[r2SCAN] CaZnNp2O8 [#65]: formation energy = -2.86 eV/atom
[r2SCAN] Ba8Ca2Mg [#12]: stiffness matrix element C46 = -2.1 GPa